Simulation summary

CuI, neutral I_Cu center in a sheet, periodic cell with 36 atoms; r2SCAN+D3(BJ)-ATM (remark: doubtful: the moment doesn't fit the electron count, so bands are partly filled on this k-mesh); cell spin magnetic moment: 1 μ_B; maximum local spin moment: 0.543 μ_B